| crystal | symmetry | theory | surface energy σ [J/m²] |
|---|---|---|---|
| Pd₂Pt₅Rh₂Te₈(001) surface | Cm, monoclinic | r²SCAN+rVV10 | 0.57 |